- α-cristobalite SiO2(101) terminated by 4.9 non-geminal single silanol groups per nm², reaction O-GaMe2* → O-Ga(CH2)* + CH4 (hydrogen transfer between ligands; following O-H* + GaMe3 → O-GaMe2* + CH4; the grafted Ga is bonded to one O and one OH of the surface), 1.63 nm² cell: HSE06-D3(BJ)//r2SCAN+rVV10 (remark: not checked against measurements; a lower path may exist) E_a 3.77 eV
- elementary step BH2N(C(CH3)(NCH(CH3)2))(CH(CH3)2)* → BH2* + iPr-AMD* over Co(0001), iPr-amd: N,N'-diisopropylacetamidinate: RPBE//rev-vdW-DF2 E_TS relative to the gas-phase reactant 1.15 eV